D019 WIr3, ruthenium atom occupying an iridium lattice site, 1 of 18 replaced by LDA => density of electronic states g(E) within roughly 0.4 eV on either side of the Fermi level 0.534 states/eV per atom
Si2CGe (space group Pmc2_1) by HSE => density of electronic states g(E) within roughly 0.4 eV on either side of the Fermi level 0.041 states/eV per atom